Computed values

Formula	Case	Functional	Remark	Result
(V_O + 2F) defect near the interface of orthorhombic Hf0.5Zr0.5O2(100) on an amorphous Al2O3 layer	d_int = 0.0 Å (in a-Al2O3, from interface #1)	HISS	one site in one model; a lower structure may be missing; includes a wider rearrangement of the stack; not checked against measurements	binding energy (positive if bound) relative to 2 free F atoms (charge +2 before and after) 6.06 eV; binding energy (positive if bound) relative to 2 free F atoms (Fermi level at the VBM of orthorhombic Hf0.5Zr0.5O2) 6.06 eV
near-interface N vacancy complexed with 2 F atoms at Al2O3/Al0.25Ga0.75N(0001)	1.5 Å deep in Al0.25Ga0.75N, interface 1, Ga-face (0001) Al0.25Ga0.75N/Al2O3	HSE06	one site in one model; the defect moves or rebonds away from this site; not checked against measurements	binding energy (positive if bound) relative to 2 free F atoms (charge +2 before and after) 6.47 eV; binding energy (positive if bound) relative to 2 free F atoms (Fermi level at the CBM of Al0.25Ga0.75N) 9.69 eV